DFT (PBEsol) run on AlB2-type TiB2 (space group P6/mmm) finished: DOS within ~0.2 eV of EF = 0.134 states/eV per atom
DFT (r2SCAN) run on ordered Sn0.5Si1.5GeC (space group Cm) finished: DOS within ~0.2 eV of EF = 0.226 states/eV per atom